Calculated properties

| crystal | symmetry | system | method | remark | surface energy (at mid-range chemical potentials) [J/m²] | surface energy (Si-poor limit) [J/m²] | surface energy (Si-rich limit) [J/m²] |
|---|---|---|---|---|---|---|---|
| vanadium silicide (VSi2) | P6222 | (10-13) slab, outer planes as cut: Si/V2/Si/Si2 at depths of 0.0/0.3/0.7/1.0 Å | rev-vdW-DF2 | not checked against measurements | 2.9 | 2.8 | 2.9 |